Calculated properties

At the LAK on r2SCAN geometries level, an O atom (bonded to 1 In, 1 Ga and 1 Zn at 1.83 to 2.04 Å) in amorphous InGaZnO$_{4}$ quenched at 270 K/ps (defect-free, melt-quenched sample 3) (remark: such values missed their lab check; a learned potential made the glass) shows a C_Q(¹⁷O) of 5.51 MHz.